First-principles data

r²SCAN predicts that brannerite-type magnesium metavanadate (#12) has a ρ of 3.65 g/cm³, a decomposition energy ΔE_d (compound minus competing phases) of 13 meV per atom and a cohesive energy (E_coh) of 5.78 eV/atom.
r²SCAN gives Nb₈Li₃Na₅O₂₄ (#146) (remark: without LO-TO splitting) a highest-frequency Γ mode without LO–TO splitting of 908 1/cm.
r2SCAN+rVV10 gives GaNiNb (#216) a ρ of 7.96 g/cm³ and a cohesive energy (E_coh) of 5.34 eV/atom.
an independent-particle absorption spectrum (r2SCAN, shifted to HSE06's gap) predicts that SrBr₂O₄ (#70) (gap: HSE06, wavelength: 589, thickness: 500) has a calculated energy of the absorption threshold above the fundamental gap of 0.38 eV, a spread of the absorption onset energy E_onset between polarisations of 0.16 eV, an α at λ = 589 nm of 0.00 per μm, a theoretical maximum solar cell efficiency for a film 500 nm thick of 0.7 %, a refractive index at 589 nm of 1.97 and a birefringence value (Δn) at λ = 589 nm of 0.495.